With DD-r2SCAN, we obtain for a N_Ga center in wurtzite gallium nitride in P6_3mc (net spin 1 μB at charge +3 and 0 μB at charge +2) (remark: such values missed their lab check) an E_em for electron capture at q = +3 (vertical, if radiative) of 2.36 eV and a vertical excitation energy from the VBM to the defect level, initial charge state +3 of 1.33 eV.
Calculations on the second transition state in the aqueous oxidation of the Si-H bond of Si(OH)2F-H by H2O2 (3 further explicit waters, etchant at 1 mol/L, multistep oxidation; at this point: H-O forms, Si-H breaks, O-O breaks and 2 H transfers) with B3LYP-D4/C-PCM yield a Si–H distance to the leaving group of 1.538 angstrom and a magnitude of the unstable-mode frequency of 551 cm⁻¹.
With ωB97M-V//ωB97X-D3(BJ), we obtain for F⁻ formation from gas-phase AlF(OH)⁻ by neutral loss of Al(OH) (remark: not checked against measurements) an energy change on dissociation at 0 K of 2.83 eV.
Calculations on 6-atom Ir cluster on the Cu(111) surface (lowest flat-lying form) with r2SCAN+rVV10 yield a closest Ir···Ir contact within the cluster of 2.40 angstrom, a min. distance to a surface copper atom of 2.50 angstrom, a Q_Bader of the cluster of -1.12 e, a net spin magnetization of the cluster by Hirshfeld partitioning of 0.0 μB and a metal–support adhesion energy of the whole cluster, with the free cluster held in its adsorbed shape (positive if bound) of 13.68 eV.
Calculations on N_Si in TaSi2(10-12) (Si termination, depth 4.2 Å) (N relaxes off the site) with BEEF-vdW on rescaled rev-vdW-DF2 geometries (remark: the same calculation in rev-vdW-DF2 missed its lab check on pure metals) yield a formation energy of substitutional N at the Si site relative to NH3(g) − 3/2 H2(g) and Si(s) of 3.21 eV.
Calculations on the reaction Si-O + H2O → Si-OH + H-O of one molecule with one Si-O bond in methylated silica glass (SiCOH) with equal numbers of methyl groups and Si atoms (simulation cell Si22C22O33H66) (at one 1.65 Å bond picked for a low transition state and for a low product, with the attacked Si bonded to 3 O and 1 C, and the leaving O to 2 Si at an angle of 128° to the bond, in the product) with r2SCAN+rVV10 (remark: the glass is a bond-switching model) yield a QTAIM charge of the attacked Si center of 3.14 e, a Bader charge on the leaving O atom of -1.50 e, a partial charge (Bader) on the molecule's O of -1.46 e and a Bader charge on the transferred H atom of 0.68 e.
With r2SCAN+rVV10, we obtain for an unsupported (110) nanosheet comprising 4 cationic layers of t-ZrO2 (P42/nmc) (indexed on a 3.6 × 3.6 × 5.2 Å cell, with 2 H2O taken up on each face per 26 Å² cell) (remark: the same calculation in HSE06 missed its lab check; sensitive to the arrangement of H; the k-mesh can miss a band edge) an ionisation energy from the bulk band edge (mean of both faces) of 5.97 eV.
Calculations on SiN adsorbed on Ru/Si-terminated CsCl-type RuSi(110) with rev-vdW-DF2 (remark: this method missed its lab check) yield a formation energy (gas-phase references: NH3, SiH4, H2) of -0.01 eV.
With HSE06 ΔSCF, we obtain for an Al atom (bonded to 5 O at 1.81 to 1.97 Å; 2.1 Å from the defect's centre; 1.8 Å into the amorphous Al2O3 from the interface at the Ga face (0001) of Al0.25Ga0.75N) at an O vacancy (charge 0; 0.8 Å into the amorphous Al2O3 from the interface at the Ga face (0001) of Al0.25Ga0.75N) in a stack of Al2O3 on (0001)-oriented Al0.25Ga0.75N (remark: atoms' shifts narrowly missed their lab check; one small model of the interface; the glass has partly ordered; the frozen core made Al's shifts 12% off in test molecules; includes this model's interface dipole) an Al 2p core-level shift relative to the mean binding energy inside defect-free Al0.25Ga0.75N of 1.07 eV.
Calculations on the reaction CH3C(CH2)NCCH3* → CH3CNC(CH2)CH2* + H* on Al-terminated θ-CuAl2(001) with harmonic transition-state theory on r2SCAN+rVV10//rev-vdW-DF2 (remark: the same calculation in rev-vdW-DF2 missed its lab check on barriers) yield a log10 of the rate constant of the forward reaction in s⁻¹ at 200 °C of -0.2, a log10 of the rate constant of the forward reaction in s⁻¹ at 300 °C of 2.2, a log10 of the rate constant of the forward reaction in s⁻¹ at 400 °C of 3.8 and a log10 of the reverse rate constant in s⁻¹ at 300 °C, per site at unit coverages of 4.3.
Calculations on F-43m SiGe containing 3.7×10²⁰ cm⁻³ of In_Si defects (1.56% of Si sites) (ordered alloy, periodic array of neutral dopants, at the undoped r2SCAN lattice, no spin-orbit coupling) with LAK on r2SCAN geometries (remark: not checked against measurements) yield an undoped-host L-valley offset E_L − E_c of 0.451 eV and a doping-induced shift of the L valley relative to the conduction band edge of -0.004 eV.
Calculations on a V_O-V_O pair in α-quartz silica in P3_221 (in its lowest form at each charge) with hybrid DFT (HSE06) (remark: its two charges lie on unlike sites or axes; not checked against measurements) yield a charge-state transition level (0/1-) referenced to the VBM of 7.22 eV, a dε(0/-1)/dP, referenced to the VBM of 89 meV/GPa and a d(E_C − E_T)/dp, 0/-1 level of 16 meV/GPa.
With RPBE + a Boltzmann size-effect model, we obtain for BaAg5 in P6/mmm (averaged over orientations, single crystal with fully diffuse surfaces) (remark: not checked against measurements; its bulk resistivity comes from a calculation that missed its lab check) a resistivity at 295 K for a film thickness of 5 nm of 46.0 micro-ohm cm, a resistivity at 295 K for a film thickness of 10 nm of 36.3 micro-ohm cm, a resistivity at 295 K for a film thickness of 20 nm of 31.2 micro-ohm cm and a resistivity at 295 K for a film thickness of 50 nm of 28.3 micro-ohm cm.
Calculations on gaseous Nb(SH)3 (name: tris(sulfanyl)niobium) with ωB97M-V without VV10//ωB97X-D3(BJ) (remark: not checked against measurements) yield a rotationally averaged electronic polarisability in the static limit of 17.2 Å3.
With B2GP-PLYP-D3(BJ)//ωB97X-D3(BJ), we obtain for gaseous Mo(MeCp)(CO)⁺ (triplet, cation of: carbonyl(methylcyclopentadienyl)molybdenum) (remark: the singlet is spin-contaminated, so the true gap is probably about twice this) a ΔE_elec(singlet − triplet) of 0.28 eV.
With DFT (r2SCAN), we obtain for one excess Mg atom in organosilicate low-k dielectric (SiCOH) with 1/4 of bridges as CH2 (charge +1, mean over cells' lowest sites) (remark: this method missed its lab check; the glass is a bond-switching model) a shortest Mg–X distance (X = any atom) of 2.10 angstrom.